Calculated properties

Task: estimate the Meep, on r2SCAN result for HfGe in Cmcm (gap: HSE06, wavelength: 450, period: 100, width: 30, height: 150).
Answer: wire-grid PER at 450 nm 26.1 dB and wire-grid transmittance T at λ = 450 nm 75 %